DFT results

Crystal	Space group	Case	Theory	Result
hexagonal BBa3O3Sb	P63/mmc	-	AMSET without the carriers' screening of phonons (r²SCAN's bands fitted to HSE06's, with spin-orbit coupling)	AMSET hole drift mobility at T = 900 K 1 cm²/Vs; AMSET power factor S²σ at optimal hole doping at 900 K 3.0 μW/(cm K²); S (AMSET, p = 10¹⁹ cm⁻³, T = 900 K) 522 μV/K; maximum p-type thermoelectric figure of merit at 900 K (assumed κ_L) 0.25; AMSET hole mobility along the second-best axis at 900 K 0.0 cm²/Vs; 1/τ_POP (holes, pure crystal, 900 K) 900.4 per ps
Tl2S5	P212121	-	a fit to the RPA's screening (on r²SCAN's bands)	screening wavenumber 1.21 Å⁻¹
monoclinic As3BiCd2Si2	C2	-	Boltzmann equation in r²SCAN	relative coherence contribution to the lattice thermal conductivity at 300 K (BTE, r2SCAN) 2.25 %; κ_ph anisotropy ratio (max/min, 300 K, r2SCAN-BTE) 1.22; lattice thermal conductivity along the least conductive direction at 300 K (BTE, r2SCAN) 3.25 W/mK; mean relative phonon linewidth at 300 K (BTE, r2SCAN) 1.51 %; average lattice thermal conductivity at 300 K from the Boltzmann transport equation with r2SCAN 3.54 W/mK
tetragonal BeP4Si2Zn	I-4	-	evGW0 from r²SCAN	minimum vertical QP gap in eigenvalue-only self-consistent GW with fixed W (evGW0) 2.24 eV
tetragonal O4ThTi	I41/a	-	r2SCAN meta-GGA	mass density 7.27 g/cc; energy relative to competing phases 17 meV/atom; energy of cohesion 7.39 eV/atom
chalcopyrite GeMgP2	-	element: Mg	an NMR calculation (GIPAW in PBEsol, calibrated on measured shifts)	mean shift of ²⁵Mg 74.5 ppm
tetragonal Hf5ScSi4	P4/m	-	r2SCAN meta-GGA	formation energy -0.8 eV/atom
tetragonal CaGe2Zn2	I4/mmm	(114) facet	r²SCAN+rVV10	surface formation energy 0.8 J/m2
CsAsTeO6	P312	-	r2SCAN meta-GGA	modulus of rigidity (G) 30 GPa; Young's modulus E 77 GPa
tetragonal B2CS	I-42d	-	phonons at Γ and the response to a field (r²SCAN)	zero-frequency dielectric constant ε(0) given to AMSET 8.9; ħω_po 116 meV
orthorhombic Nb2PS10	P21212	-	DD-r²SCANH with spin-orbit coupling	DD-r²SCANH E_g(min. direct) − E_g(fundamental) 0.06 eV
trigonal CdNa2S2	P3m1	-	HSE06 hybrid DFT	computed band-gap energy 2.0 eV